DFT results

Calculations on ZrCu2Ga3 [Cmmm] with DFT (r2SCAN) yield an interband ε2 (0.5 eV) of 43, an interband ε2 (0.75 eV) of 25, an interband ε2 (1 eV) of 22, an interband ε2 (1.25 eV) of 21, an interband ε2 (1.5 eV) of 19 and an interband ε2 (2 eV) of 19.
Calculations on La8As3P4 [C2/m] with r2SCAN+rVV10 yield a band centre from the Fermi level (filled shells, As 4p) of -2.24 eV, an electrons per atom (filled shells, P 3p) of 3.8 and a band centre from the Fermi level (filled shells, P 3p) of -2.36 eV.